Simulation summary

Crystal	Case	Method	Remark	Result
the aqueous cleavage of the Ge-Si bond of Ge(OH)2-Si on an edge of a ten-atom cage cut from silicon and capped with H, as on a (100) face, with Si elsewhere (a cluster model of SiGe) by HF2⁻	3 further explicit waters, etchant at 1 mol/L, associative path	PBE0-D3(BJ)/SMD//B3LYP-D4	this method missed its lab check; ωB97M-V's barriers for Ge and SiGe are far above those from measured etch rates	Gibbs free energy barrier at 25 °C (largest rise from the reactants or any preceding minimum) 116.2 kJ/mol; log10 of the per-bond transition state theory rate in s⁻¹ at 25 °C in 1 M etchant -7.6
Zr-O bond breaking by acid hydrolysis (H3O⁺, aqueous) in the Zr(OH)F2-OZr(OH)3 cluster model of ZrO2	microsolvated by 3 additional H2O, c(etchant) = 1 mol/L, bond hydrolysis	ωB97M-V/C-PCM//B3LYP-D4	this method missed its lab check; the metal has fewer neighbors than in many solids, so may react far more easily than its film; the metal may hold too few waters; ωB97M-V's barriers on metals are below measured ones; forms with a further bridge, which can be much lower, were left out	Gibbs free energy barrier at 25 °C (largest rise from the reactants or any preceding minimum) 69.7 kJ/mol; log10 of the per-bond transition state theory rate in s⁻¹ at 25 °C in 1 M etchant 0.6
HF-mediated Al–O bond scission in the Al2O3 model cluster Al(OH)F(H2O)-OAl(OH)2(H2O) in water	plus 3 explicit H2O, etchant conc. 1 M, route beginning with attachment of the incoming group to the metal	ωB97M-V/C-PCM//B3LYP-D4	this method missed its lab check; the metal has fewer neighbors than in many solids, so may react far more easily than its film; the metal may hold too few waters; ωB97M-V's barriers on metals are below measured ones; forms with a further bridge, which can be much lower, were left out	Gibbs free energy barrier at 25 °C (largest rise from the reactants or any preceding minimum) 55.0 kJ/mol; log10 of the per-bond transition state theory rate in s⁻¹ at 25 °C in 1 M etchant 3.2
the aqueous cleavage of the Si-Br bond of SiH2(SiH3)-Br (a cluster model of silicon after a halogen's etch) by HF2⁻	3 further explicit waters, etchant at 1 mol/L, associative path	PBE0-D3(BJ)/SMD//B3LYP-D4	this method missed its lab check; rough, as its top isn't a saddle	Gibbs free energy barrier at 25 °C (largest rise from the reactants or any preceding minimum) 30.6 kJ/mol; log10 of the per-bond transition state theory rate in s⁻¹ at 25 °C in 1 M etchant 7.4
Si–N bond scission by N(CH3)4⁺/OH⁻ in water for the Si(NHSiH3)F2-NHSiH3 cluster model of silicon nitride	microsolvated by 3 additional H2O, c(preassociated etchant) = 1 mol/L, competing associative path, not the lowest path found	PBE0-D3(BJ)/SMD//B3LYP-D4	this method missed its lab check; the vibrations don't confirm a saddle; ωB97M-V's Si-N barriers are far below those from measured etch rates	Gibbs free energy barrier at 25 °C (largest rise from the reactants or any preceding minimum) 45.3 kJ/mol
hydrolysis of the W–O bond in the WO3 cluster model WO2(OH)-OWO2OH by H2O in aqueous solution	microsolvated by 4 additional waters, hydrolysis in pure water	ωB97M-V/SMD//B3LYP-D4	this method missed its lab check; the metal has fewer neighbors than in many solids, so may react far more easily than its film; the metal may hold too few waters; ωB97M-V's barriers on metals are below measured ones; forms with a further bridge, which can be much lower, were left out	Gibbs free energy barrier at 25 °C (largest rise from the reactants or any preceding minimum) 43.0 kJ/mol; log10 of the Eyring rate constant per bond (s⁻¹) in pure water at 25 °C 5.3
reaction of HF2⁻ with Si(OH)3-C2H5 in water that breaks the Si-C bond (cluster model of an as-made or post-plasma low-k film)	3 added explicit waters, c(etchant) = 1 mol/L, along the associative path	r²SCAN-D4/SMD//B3LYP-D4	this method missed its lab check	Gibbs free energy barrier at 25 °C (largest rise from the reactants or any preceding minimum) 143.6 kJ/mol; log10 of the per-bond transition state theory rate in s⁻¹ at 25 °C in 1 M etchant -12.4
reaction in water of the OH⁻ anion with the silicon nitride model compound SiF3-NHSi(NH2)3 to break the Si–N bond	with 3 extra explicit water molecules and 1 M etchant, via an associative route other than the lowest route identified	r²SCAN-D4/SMD//B3LYP-D4	this method missed its lab check; ωB97M-V's Si-N barriers are far below those from measured etch rates	Gibbs free energy barrier at 25 °C (largest rise from the reactants or any preceding minimum) 52.0 kJ/mol
aqueous cleavage of the Si-N bond of the silicon oxynitride cluster model Si(OSiH3)(NH2)2-NHSiH3 by HF with H3PO4	3 additional explicit water molecules, 1 M preassociated etchant, associative pathway	PBE0-D3(BJ)/SMD//B3LYP-D4	this method missed its lab check; probably overstates the barrier, as another protonated group would leave first; another of the molecules may react from a side branch more easily; ωB97M-V's Si-N barriers are far below those from measured etch rates	activation free energy at 25 °C (largest rise from the reactants or any earlier minimum, on or off the pathway) 80.3 kJ/mol; log10 of the reaction rate per bond in 1/s from the Eyring equation at 25 °C with the preassociated etchant complex at 1 M -1.3
HCl-mediated Y–O bond scission in the Y2O3 model cluster YF2(H2O)-OY(OH)2(H2O) in water	1 M pre-complexed etchant, +3 explicit H2O, new metal-ligand bond forms first	ωB97M-V/SMD//B3LYP-D4	this method missed its lab check; the metal has fewer neighbors than in many solids, so may react far more easily than its film; the metal may hold too few waters; ωB97M-V's barriers on metals are below measured ones; forms with a further bridge, which can be much lower, were left out	Gibbs free energy barrier at 25 °C (largest rise from the reactants or any preceding minimum) 45.8 kJ/mol; log10 of the reaction rate per bond in 1/s from the Eyring equation at 25 °C with the preassociated etchant complex at 1 M 4.8
Ge–H oxidation reaction between GeH3-H and H2SO5 in water	+3 explicit H2O, [preassociated etchant] = 1 M, one-step oxidation	r²SCAN-D4/SMD//B3LYP-D4	this method missed its lab check; B3LYP-D4 and ωB97M-V disagree, so the saddle may be misplaced; ωB97M-V's barriers for Ge and SiGe are far above those from measured etch rates	Gibbs free energy barrier at 25 °C (largest rise from the reactants or any preceding minimum) 65.8 kJ/mol; log10 of the reaction rate per bond in 1/s from the Eyring equation at 25 °C with the preassociated etchant complex at 1 M 1.3
oxidation of the Ge–Ge bond in the Ge model cluster Ge(GeH3)2(OH)-GeH3 by aqueous H2O2	single-step oxidation in 1 M etchant, 3 extra water molecules treated explicitly	r²SCAN-D4/SMD//B3LYP-D4	this method missed its lab check; another saddle is lower in this method; ωB97M-V's barriers for Ge and SiGe are far above those from measured etch rates	Gibbs free energy barrier at 25 °C (largest rise from the reactants or any preceding minimum) 110.8 kJ/mol; log10 of the per-bond transition state theory rate in s⁻¹ at 25 °C in 1 M etchant -6.6
HF/H3O⁺-mediated cleavage of the Hf–N bond in aqueous solution (oxidised hafnium nitride surface modelled as a Hf(OH)3-NH2 cluster)	1 M pre-complexed etchant, +3 explicit H2O, new metal-ligand bond forms first	ωB97M-V/SMD//B3LYP-D4	this method missed its lab check; the metal has fewer neighbors than in many solids, so may react far more easily than its film; the metal may hold too few waters; ωB97M-V's barriers on metals are below measured ones	Gibbs free energy barrier at 25 °C (largest rise from the reactants or any preceding minimum) 40.2 kJ/mol; log10 of the reaction rate per bond in 1/s from the Eyring equation at 25 °C with the preassociated etchant complex at 1 M 5.7
hydrolysis of the Sc–N bond in the ScN cluster model Sc(OH)F(H2O)-NHSc(OH)2(H2O) by H2O in aqueous solution	microsolvated by 3 additional waters, hydrolysis in pure water	ωB97M-V/C-PCM//B3LYP-D4	this method missed its lab check; the metal has fewer neighbors than in many solids, so may react far more easily than its film; the metal may hold too few waters; ωB97M-V's barriers on metals are below measured ones; forms with a further bridge, which can be much lower, were left out	Gibbs free energy barrier at 25 °C (largest rise from the reactants or any preceding minimum) 67.6 kJ/mol; log10 of the Eyring rate constant per bond (s⁻¹) in pure water at 25 °C 1.0
the aqueous cleavage of the Si-N bond of SiF3-N(CH3)SiH3 (a cluster model of SiCN) by HF with H3O⁺	3 further explicit waters, etchant at 1 mol/L, its parts already together, an alternative to the lowest path found, associative path	ωB97M-V/C-PCM//B3LYP-D4	this method missed its lab check; rough, as a constrained structure stands in for a saddle; ωB97M-V's Si-N barriers are far below those from measured etch rates	Gibbs free energy barrier at 25 °C (largest rise from the reactants or any preceding minimum) 68.0 kJ/mol
H3PO4-mediated Sc–N bond scission in the ScN model cluster Sc(OH)F(H2O)-NHSc(OH)2(H2O) in water	1 M etchant, 3 extra explicit solvent waters, competing path to the lowest found, bond from metal to incoming group forms first	LC-ωPBE-D3(BJ)/SMD//B3LYP-D4	this method missed its lab check; the metal has fewer neighbors than in many solids, so may react far more easily than its film; the metal may hold too few waters; ωB97M-V's barriers on metals are below measured ones; forms with a further bridge, which can be much lower, were left out	Gibbs free energy barrier at 25 °C (largest rise from the reactants or any preceding minimum) 56.9 kJ/mol
the aqueous oxidation of the Si-As bond of SiH2(OH)-AsH2 (a cluster model of arsenic-doped silicon) by ClO⁻	3 further explicit waters, etchant at 1 mol/L, an alternative to the lowest path found, multistep oxidation	PBE0-D3(BJ)/SMD//B3LYP-D4	this method missed its lab check; only the oxidant's O transfer was searched, and its Cl transfer may be much faster	Gibbs free energy barrier at 25 °C (largest rise from the reactants or any preceding minimum) 42.6 kJ/mol
H3PO4-mediated Ta–O bond scission in the Ta2O5 model cluster TaO(OH)2-OTaO(OH)2 in water	explicit solvation +1 H₂O, etchant 1 mol·L⁻¹, initial binding of the incoming group at the metal	PBE0-D3(BJ)/SMD//B3LYP-D4	this method missed its lab check; the metal has fewer neighbors than in many solids, so may react far more easily than its film; the metal may hold too few waters; ωB97M-V's barriers on metals are below measured ones; forms with a further bridge, which can be much lower, were left out	Gibbs free energy barrier at 25 °C (largest rise from the reactants or any preceding minimum) 57.3 kJ/mol; log10 of the per-bond transition state theory rate in s⁻¹ at 25 °C in 1 M etchant 2.8
the aqueous cleavage of the Si-N bond of SiF3-NHSiH3 (a cluster model of silicon nitride) by H3PO4	6 further explicit waters, etchant at 1 mol/L, associative path	r²SCAN-D4/SMD//B3LYP-D4	this method missed its lab check; ωB97M-V's Si-N barriers are far below those from measured etch rates	Gibbs free energy barrier at 25 °C (largest rise from the reactants or any preceding minimum) 40.0 kJ/mol; log10 of the per-bond transition state theory rate in s⁻¹ at 25 °C in 1 M etchant 5.8
aqueous Ge(OGeH3)2(OH)-OGeH3 + HF2⁻ reaction (Ge–O cleavage, GeO2 cluster model)	3 added explicit waters, c(etchant) = 1 mol/L, along the associative path	PBE0-D3(BJ)/SMD//B3LYP-D4	this method missed its lab check	Gibbs free energy barrier at 25 °C (largest rise from the reactants or any preceding minimum) 44.0 kJ/mol; log10 of the per-bond transition state theory rate in s⁻¹ at 25 °C in 1 M etchant 5.1
aqueous cleavage of the Ge-Ge bond of GeH3-GeH3 (a cluster model of germanium) by acid hydrolysis with H3O⁺	extra explicit H2O: 3, etchant: 1 mol/L, pathway: direct, no adduct	PBE0-D3(BJ)/SMD//B3LYP-D4	this method missed its lab check; ωB97M-V's barriers for Ge and SiGe are far above those from measured etch rates	Gibbs free energy barrier at 25 °C (largest rise from the reactants or any preceding minimum) 187.9 kJ/mol; log10 of the per-bond transition state theory rate in s⁻¹ at 25 °C in 1 M etchant -20.1
Ge(OH)3-GeH3 as a germanium cluster model, Ge-Ge bond oxidized by H2O2(aq) with HCl(aq)	3 further explicit H2O molecules, [etchant] 1 M, preassociated, alternative path, multistep oxidation pathway	r²SCAN-D4/SMD//B3LYP-D4	this method missed its lab check; ωB97M-V's barriers for Ge and SiGe are far above those from measured etch rates	Gibbs free energy barrier at 25 °C (largest rise from the reactants or any preceding minimum) 65.2 kJ/mol
aqueous Si(OSiH3)F2-OSiH3 + OH⁻ reaction (Si–O cleavage, SiO2 cluster model)	2 added explicit waters, c(etchant) = 1 mol/L, along the associative path	LC-ωPBE-D3(BJ)/SMD//B3LYP-D4	this method missed its lab check	Gibbs free energy barrier at 25 °C (largest rise from the reactants or any preceding minimum) 62.8 kJ/mol; log10 of the per-bond transition state theory rate in s⁻¹ at 25 °C in 1 M etchant 1.8
wet-etch reaction in which aqueous NH2O⁻ breaks the Si-Si bond of silicon modeled as a SiHF2-SiH3 cluster	3 added explicit waters, c(etchant) = 1 mol/L, along the associative path	r²SCAN-D4/SMD//B3LYP-D4	this method missed its lab check	Gibbs free energy barrier at 25 °C (largest rise from the reactants or any preceding minimum) 47.4 kJ/mol; log10 of the per-bond transition state theory rate in s⁻¹ at 25 °C in 1 M etchant 4.5
aqueous cleavage of the Si-O bond of Si(OH)3-OAs(OH)2 (a cluster model of arsenic-doped oxide) by HO2⁻ (keeping its O-O bond)	3 added explicit waters, c(etchant) = 1 mol/L, along the associative path	LC-ωPBE-D3(BJ)/SMD//B3LYP-D4	this method missed its lab check	Gibbs free energy barrier at 25 °C (largest rise from the reactants or any preceding minimum) 43.6 kJ/mol; log10 of the per-bond transition state theory rate in s⁻¹ at 25 °C in 1 M etchant 5.2
Si–O bond cleavage by aqueous F⁻ in the low-k organosilicate cluster model Si(CH3)(OH)2-OSiH3	etchant at 1 mol/L, no additional explicit waters, associative path	ωB97M-V/C-PCM//B3LYP-D4	this method missed its lab check; with so few waters the barrier may be far off	Gibbs free energy barrier at 25 °C (largest rise from the reactants or any preceding minimum) 36.6 kJ/mol; log10 of the per-bond transition state theory rate in s⁻¹ at 25 °C in 1 M etchant 6.4
the aqueous cleavage of the Si-O bond of Si(OSiH3)2(O⁻)-OSiH3 (a cluster model of SiO2 in an alkali) by water (helped by H3PO4)	3 further explicit waters, etchant at 1 mol/L, associative path	ωB97M-V/SMD//B3LYP-D4	this method missed its lab check	Gibbs free energy barrier at 25 °C (largest rise from the reactants or any preceding minimum) 54.3 kJ/mol; log10 of the per-bond transition state theory rate in s⁻¹ at 25 °C in 1 M etchant 3.3
attack of HF2⁻ on Si(OH)3-OTi(OH)3 (a cluster representing titanium silicate) that breaks the Si–O bond in water	3 added explicit waters, c(etchant) = 1 mol/L, along the associative path	ωB97M-V/SMD//B3LYP-D4	this method missed its lab check; the metal has fewer neighbors than in many solids, so may react far more easily than its film; the metal may hold too few waters; forms with a further bridge, which can be much lower, were left out	Gibbs free energy barrier at 25 °C (largest rise from the reactants or any preceding minimum) 34.8 kJ/mol; log10 of the per-bond transition state theory rate in s⁻¹ at 25 °C in 1 M etchant 6.7
aqueous oxidation of the Si-Sb bond of SiH2(OH)-SbH2 (a cluster model of antimony-doped silicon) by ClO⁻	single-step oxidation in 1 M etchant, 3 extra water molecules treated explicitly	ωB97M-V/SMD//B3LYP-D4	this method missed its lab check; only the oxidant's O transfer was searched, and its Cl transfer may be much faster	Gibbs free energy barrier at 25 °C (largest rise from the reactants or any preceding minimum) 35.6 kJ/mol; log10 of the per-bond transition state theory rate in s⁻¹ at 25 °C in 1 M etchant 6.5; decimal logarithm of the second-order Eyring rate coefficient per bond in dm³ mol⁻¹ s⁻¹ at 25 °C and infinite dilution 6.5
SiH(GeH3)2-GeH3 + OH⁻ + N(CH3)4⁺ reaction (aqueous, Si-Ge cleavage, SiGe cluster model)	3 additional explicit water molecules, 1 M preassociated etchant, associative pathway	PBE0-D3(BJ)/SMD//B3LYP-D4	this method missed its lab check; ωB97M-V's barriers for Ge and SiGe are far above those from measured etch rates	Gibbs free energy barrier at 25 °C (largest rise from the reactants or any preceding minimum) 52.1 kJ/mol; log10 of the reaction rate per bond in 1/s from the Eyring equation at 25 °C with the preassociated etchant complex at 1 M 3.7
aqueous Si–N cleavage of the Si(NH2)2F-N(SiH3)2 cluster model of SiN_x with water as the reactant and NH3 as the promoter	3 added explicit waters, c(etchant) = 1 mol/L, along the associative path	r²SCAN-D4/SMD//B3LYP-D4	this method missed its lab check; probably overstates the barrier, as another protonated group would leave first; ωB97M-V's Si-N barriers are far below those from measured etch rates	Gibbs free energy barrier at 25 °C (largest rise from the reactants or any preceding minimum) 65.1 kJ/mol; log10 of the per-bond transition state theory rate in s⁻¹ at 25 °C in 1 M etchant 1.4
water attack on the SiN_x model cluster Si(NH2)3-NH2 in the aqueous phase with rupture of the Si–N bond	alternative associative route rather than the lowest found, in neat water with 4 additional explicit waters	ωB97M-V/SMD//B3LYP-D4	this method missed its lab check; ωB97M-V's Si-N barriers are far below those from measured etch rates	Gibbs free energy barrier at 25 °C (largest rise from the reactants or any preceding minimum) 78.4 kJ/mol